DFT results

m-hafnium oxide, Ti-C pair (Ti$_{Hf}$–C$_{O}$), q = -2, 4-fold coordinated O site, host O–Hf bond lengths 2.14–2.25 Å / r2SCAN (remark: such values missed their lab check, which had only other elements; the frozen core may make Hf's shifts 10 to 20% too large) / initial-state Hf 4f binding-energy shift from the perfect crystal (one atom 2.6 Å from the defect's centre): -0.92 eV / initial-state Hf 4f binding-energy shift from the perfect crystal (one atom 2.7 Å from the defect's centre): -0.91 eV / initial-state Hf 4f binding-energy shift from the perfect crystal (one atom 3.0 Å from the defect's centre): -0.73 eV
ordered Hf$_{0.5}$Zr$_{0.5}$O$_{2}$ (Pc), Sr-F pair (Sr$_{Hf}$–F$_{O}$), -1 charge state, polar o-phase, Hf and Zr ordered on alternate (001) planes, O site with O–Hf = 2.04–2.13 Å (×2) and O–Zr = 2.17 Å (×1) / r2SCAN (remark: such values missed their lab check, which had only other elements) / initial-state Hf 4f binding-energy shift from the perfect crystal (one atom 2.9 Å from the defect's centre): 0.08 eV / initial-state Zr 3d binding-energy shift from the perfect crystal (one atom 2.9 Å from the defect's centre): -0.03 eV / initial-state Zr 3d binding-energy shift from the perfect crystal (one atom 3.4 Å from the defect's centre): -0.34 eV / initial-state Hf 4f binding-energy shift from the perfect crystal (one atom 3.6 Å from the defect's centre): -0.33 eV
tetragonal HfSiO$_{4}$ (hafnium silicate) (I4$_{1}$/amd), P-La pair (P$_{Si}$–La$_{Hf}$), net charge -2 e / r2SCAN (remark: such values missed their lab check, which had only other elements) / initial-state Hf 4f binding-energy shift from the perfect crystal (one atom 3.7 Å from the defect's centre): -0.99 eV / initial-state Hf 4f binding-energy shift from the perfect crystal (one atom 4.3 Å from the defect's centre): -1.17 eV